Within rev-vdW-DF2, the reaction CH3C(O)O* + O* → CH2C(O)O* + OH* on Ir(100) (remark: the barrier may be too low, as DFT didn't follow the whole path) is found to have a d_TS(C-H), breaking bond of 1.57 Å, a H–O distance in the transition state, forming bond of 1.11 Å, an imaginary frequency of the transition state (magnitude, rigid slab) of 451 cm-1, a Q_ads^TS (Bader, net) of -1.21 e and a zero-point energy correction to the forward activation energy of -0.14 eV.
Within rev-vdW-DF2, the reaction Rh(EtCp)(CO)2* + O* → Rh(cyclo[C(CHCH3)CHCHCHCH])(CO)2* + OH* on Rh(111) precovered with 7.6 O per nm² (in-plane cell area 1.57 nm²) (remark: the layer has a lower arrangement that the search missed; the layer rearranges into a higher form than its reference, and a lower one may exist; the search may have missed a lower arrangement of the layer) is found to have a d_TS(C-H), breaking bond of 1.40 Å, a H–O distance in the transition state, forming bond of 1.17 Å, an imaginary frequency of the transition state (magnitude, rigid slab) of 1097 cm-1, a Q_ads^TS (Bader, net) of -0.27 e and a zero-point energy correction to the forward activation energy of -0.18 eV.